Q: What does DFT-PBEsol give for a neutral Nb vacancy (site 2 of 3) in TiNb5Mo6 [Immm] (24-atom cell, from the pure elements)?
A: The formation enthalpy is 4.45 eV.

Q: What does rMS-RPBEl give for a neutral missing silver atom (site 1 of 5) in PdAg15 [P-6m2, no. 187] (32-atom supercell, Ag-rich conditions) (remark: doubtful: it includes the strain energy of another functional's geometry)?
A: The formation enthalpy is 0.73 eV.

Q: What does hybrid DFT (HSE06) give for a neutral Li interstitial in LaNiO3 [Imma] (40-atom cell, from the pure elements) (remark: doubtful: it includes the strain energy of another functional's geometry)?
A: The formation enthalpy is -0.28 eV.

Q: What does DFT-PBEsol give for a neutral Ag interstitial in KAgZrF6 [P312] (27-atom cell, from the pure elements)?
A: The formation enthalpy is 2.31 eV.

Q: What does hybrid DFT (HSE06) give for a neutral tin-on-scandium antisite defect (12-fold site) in Sc6Sn2Ge [P31m, no. 157] (27-atom cell, μi = μi(pure element)) (remark: doubtful: it includes the strain energy of another functional's geometry)?
A: The formation enthalpy is 0.45 eV.

Q: What does DFT (LDA) give for a neutral cadmium-on-zirconium antisite defect in ZrCd [P4/nmm, no. 129] (36-atom supercell, Cd-rich conditions) (remark: doubtful: it includes the strain energy of another functional's geometry)?
A: The formation enthalpy is 0.13 eV.

Task: estimate the vdW-DF3-opt2 result for a neutral lanthanum-on-rhodium antisite defect in LaRhPF [P4/nmm, no. 129] (32-atom cell, μi = μi(pure element)) (remark: doubtful: it includes the strain energy of another functional's geometry).
Answer: formation enthalpy 2.85 eV

Q: What does hybrid DFT (HSE06) give for a neutral missing aluminum atom (next to 4 Sb) in ordered Ga0.5Al0.5As0.5Sb0.5 [P-4m2, no. 115] (32-atom cell, μi = μi(pure element)) (remark: doubtful: it includes the strain energy of another functional's geometry)?
A: The formation enthalpy is 3.09 eV.

Q: What does hybrid DFT (HSE06) give for a neutral interstitial nitrogen atom in TaPt9Ga2 [P4/mmm, no. 123] (24-atom cell, μi = μi(pure element)) (remark: doubtful: it includes the strain energy of another functional's geometry)?
A: The formation enthalpy is 3.93 eV.

Q: What does DFT-PBEsol give for a neutral missing lanthanum atom in La2AgSi3 [P-6m2, no. 187] (24-atom cell, μi = μi(pure element))?
A: The formation enthalpy is 4.74 eV.

Task: estimate the DFT-PBEsol result for a neutral missing carbon atom in Ti3HfCN3 [Amm2, no. 38] (32-atom cell, μi = μi(pure element)).
Answer: formation enthalpy 1.36 eV

Task: estimate the rVV10 result for a neutral S-on-Te antisite in Hf3S3Se2Te [P3m1] (36-atom cell, from the pure elements).
Answer: formation enthalpy -1.45 eV